BEEF-vdW gives As1 B2 Ga2 In2 Sb5 (space group No. 25) a computed E_gap of 0.00 eV.
PBEsol+DMFT predicts that Cu1 Mn2 Se4 (space group No. 141) has a largest long-lived d-shell local moment in the paramagnetic state of 3.622 Bohr magnetons and a largest instantaneous d-shell moment m_inst of 3.793 Bohr magnetons.